r2SCAN meta-GGA predicts that an O atom (bonded to 2 In and 2 Zn; 2.88 Å from the defect) at interstitial H (charge -1; as H on metal; nearest metals In at 1.9 Å, Zn at 1.9 Å, Zn at 2.5 Å, In at 3.2 Å and In at 3.3 Å) in amorphous InGaZnO4 quenched at 3 K/ps (remark: not checked against measurements; a learned potential made the glass; usually not the lowest form at this charge; includes a lasting rearrangement of the glass; without the cell's charged background, about 0.2 eV higher per unit of positive charge; with the core hole its sign may differ) has an initial-state oxygen 1s core-electron binding energy minus its mean value in the film without defects of 0.06 eV and an initial-state ΔBE(O 1s) vs. the same atom without the defect of 0.12 eV.